DFT results

A (0001) slab of SiO2 (~7 Å thick, outermost O replaced by Se) was studied in LAK, where its electron affinity equals 3.87 eV.
Within WC, a ZnCdLi2P2(11-20) slab (R3m, #160) (film 4.2 angstroms in thickness) is found to have an electron affinity of 2.45 eV.
Within DFT-PBEsol, Au substituting for Pt (next to 1 Al, 3 P and 4 Ti) in Ti2Pt2AlP (R3m) (1 in 8) is found to have a substitution energy E_sub of 2.25 eV.
a GeSiO4(110) slab (C2221, #20) (film 15.2 angstroms in thickness) was studied in HSE06@PBE, where its computed VBM–CBM gap equals 5.80 eV.
KNa2SbS4 (I-42m) was studied in DFT-r2SCAN (remark: doubtful), where its average electron effective mass equals 0.93 m0.
a ZnMg2O3(11-20) slab (P-3m1, #164) (film 9.0 angstroms in thickness) was studied in DFT-r2SCAN, where its electron affinity equals 2.95 eV.
Zr10SiAsSb6 (P-31m, #162) was studied in DFT (LDA), where its cell volume per atom equals 20.1 Å^3/atom.
Within DFT-PBE, B3C6PN2 (P1) (remark: doubtful: it includes the strain energy of another functional's geometry) is found to have a formation energy referenced to the Pmm2 phases of BC2N and BC2P of 109.3 meV atom⁻¹.